DFT results

Task: estimate the HSE06 hybrid DFT result for a substitutional P impurity at the As site in NiNbBaAs2 (I-4m2) (1 in 10).
Answer: electronic density of states near the Fermi level (within about 0.4 eV) 0.500 states/eV per atom